compound; symmetry; theory; cell volume per atom [Å^3/atom]
ordered Zr0.5Ti4.5Ge3; Amm2, #38; DFT (PBEsol); 16.0